Computed values

compound; case; theory; remark; log10 of the forward rate constant in s⁻¹ (200 °C); log10 of the forward rate constant in s⁻¹ (300 °C); log10 of the forward rate constant in s⁻¹ (400 °C); log10 of the backward rate constant in s⁻¹ (300 °C, per site at unit coverages)
IrCl* → Ir* + Cl* on N-precovered Ir(111) (3.9 N/nm²); cell cross-section 1.03 nm^2; harmonic transition-state theory on rev-vdW-DF2; this method missed its lab check on clean surfaces' barriers; -2.0; 0.5; 2.3; 9.8